Computed values

DFT-LDA run on MnNiCu2 (100) surface [I4/mmm], 3.5 Å thick film finished: net magnetic moment = 1.2 μB per atom
r²SCAN run on Sr2NiO3Cl, (100) surface slab, about 8 Å thick, with manganese in place of the outermost nickel finished: net magnetic moment = 0.4 μB per atom
r²SCAN run on V2Ti2O7 [C2/m] finished: net magnetic moment = 0.4 μB per atom
HSE run on RhPd3 [I4/mmm] finished: net magnetic moment = 0.7 μB per atom